DFT results

With HSE06 hybrid DFT, we obtain for a Ga-site vacancy adjacent to an O-site vacancy (VGa–VO) in beta-gallium(III) oxide (space group No. 12) (lowest-energy configuration for each charge state) (remark: not checked against measurements) a defect relaxation volume in charge state -1 at E$_F$ = E$_{VBM}$ of -0.9 Å3, a relaxation volume at charge -1, Fermi level at the bottom of the conduction band of -8.3 Å3, a change in formation energy per unit tensile biaxial strain in the (001) plane for charge state -1 with the Fermi level at the valence band maximum of 147 meV/% and a dE^f/dε under [100] uniaxial tension, charge state -1, E$_F$ = E$_V$ of -34 meV/%.
With HSE06 hybrid DFT, we obtain for a vacancy of Be next to a vacancy of O in wurtzite BeO (space group P63mc) (in its lowest form at each charge) (remark: not checked against measurements) a defect relaxation volume in charge state -1 at E$_F$ = E$_{VBM}$ of 2.9 Å3, a relaxation volume at charge -1, Fermi level at the bottom of the conduction band of -5.1 Å3, a change in formation energy per unit tensile biaxial strain in the (001) plane for charge state -1 with the Fermi level at the valence band maximum of -126 meV/%, a lowest slope of formation energy vs. tensile strain among defect orientations, uniaxial stress along [100], charge -1, Fermi level at the valence band maximum of -49 meV/% and a formation energy change per unit tensile strain under [100] uniaxial stress, highest value over orientations, q = -1, E$_F$ at the valence band maximum of -46 meV/%.
With HSE06 hybrid DFT, we obtain for the Zn interstitial ($\mathrm{Zn_{i}}$) in 4H-silicon carbide (lowest-energy state along the hop path) (remark: not checked against measurements) a defect relaxation volume in charge state +2 at E$_F$ = E$_{VBM}$ of 12.2 Å3 and a relaxation volume at charge +2, Fermi level at the bottom of the conduction band of 13.0 Å3.
Calculations on an Al-site vacancy (VAl) in cubic PdAl (space group No. 198) with r2SCAN meta-GGA yield an Ω$_{rel}$ (supercell size: 128 sites) of -4.2 Å3.
With RPBE, we obtain for a substitutional Ag dopant (AgRu) in hexagonal close-packed ruthenium metal (remark: the same calculation in PBEsol missed its lab check) a defect relaxation volume of 3.4 Å3, a strain derivative of the formation energy under tensile biaxial strain in the (001) plane of -70 meV/% and a strain derivative of the defect formation energy under uniaxial tension along [100] of -26 meV/%.
Calculations on Ga on Si's site next to interstitial C in diamond cubic Si (space group Fd-3m) (in its lowest form at each charge) with r2SCAN meta-GGA yield a relaxation volume ΔV$_{rel}$ of the 0 charge state of 10.8 Å3, a min. slope of formation energy vs. (001) biaxial tensile strain across orientational variants of the defect, charge 0 of -158 meV/%, a biaxial strain coefficient of the defect formation energy ((001) plane, tensile positive), highest value over all orientations, charge state 0 of 68 meV/%, a dE_f/dε for uniaxial stress ∥ [110] (ε > 0 in tension, q = 0, min. over orientations) of -74 meV/% and a dE_f/dε for uniaxial stress ∥ [110] (ε > 0 in tension, q = 0, max. over orientations) of 98 meV/%.
Calculations on the H interstitial adjacent to an O interstitial ($\mathrm{H_{i}}$–$\mathrm{O_{i}}$) in monoclinic IGZO (space group No. 10) (cation-ordered cell, minimum-energy defect configuration for every charge state) with DD-r2SCAN (remark: not checked against measurements) yield a defect relaxation volume in charge state -1 at E$_F$ = E$_{VBM}$ of 12.6 Å3, a relaxation volume at charge -1, Fermi level at the bottom of the conduction band of 8.9 Å3, a change in formation energy per unit tensile biaxial strain in the (001) plane for charge state -1 with the Fermi level at the valence band maximum of -272 meV/% and a dE^f/dε under [100] uniaxial tension, charge state -1, E$_F$ = E$_V$ of -68 meV/%.
With HSE06 hybrid DFT, we obtain for the F interstitial adjacent to the H interstitial ($\mathrm{F_{i}}$–$\mathrm{H_{i}}$) in monoclinic hafnia (lowest-energy configuration for each charge state) (remark: not checked against measurements) a defect relaxation volume in charge state +1 at E$_F$ = E$_{VBM}$ of 1.9 Å3 and a relaxation volume at charge +1, Fermi level at the bottom of the conduction band of 1.9 Å3.
With r2SCAN meta-GGA, we obtain for a Si-site vacancy (VSi) in orthorhombic nickel monosilicide (space group No. 62) an Ω$_{rel}$ (supercell size: 96 sites) of -4.8 Å3.
Calculations on the S interstitial ($\mathrm{S_{i}}$) in monoclinic HZO (space group No. 7) (chemically ordered alloy, most stable configuration on the diffusion path) with HSE06 hybrid DFT (remark: a rival form or path lies close; not checked against measurements) yield a defect relaxation volume in charge state +2 at E$_F$ = E$_{VBM}$ of 14.6 Å3 and a relaxation volume at charge +2, Fermi level at the bottom of the conduction band of 18.1 Å3.
Calculations on an O-site vacancy (VO) in zincite (zinc(II) oxide) (lowest-energy configuration for each charge state) with r2SCAN meta-GGA (remark: not checked against measurements) yield a defect relaxation volume in charge state +2 at E$_F$ = E$_{VBM}$ of 14.7 Å3, a relaxation volume at charge +2, Fermi level at the bottom of the conduction band of 18.0 Å3, a change in formation energy per unit tensile biaxial strain in the (001) plane for charge state +2 with the Fermi level at the valence band maximum of -173 meV/% and a dE^f/dε under [100] uniaxial tension, charge state +2, E$_F$ = E$_V$ of -45 meV/%.
With HSE06 hybrid DFT, we obtain for a vacancy of C next to interstitial H in C (space group Fd-3m) (in its lowest form at each charge) a defect relaxation volume in charge state -1 at E$_F$ = E$_{VBM}$ of 2.1 Å3, a relaxation volume at charge -1, Fermi level at the bottom of the conduction band of 1.2 Å3, a change in formation energy per unit tensile biaxial strain in the (001) plane for charge state -1 with the Fermi level at the valence band maximum of -107 meV/%, a lowest slope of formation energy vs. tensile strain among defect orientations, uniaxial stress along [110], charge -1, Fermi level at the valence band maximum of -83 meV/% and a formation energy change per unit tensile strain under [110] uniaxial stress, highest value over orientations, q = -1, E$_F$ at the valence band maximum of -23 meV/%.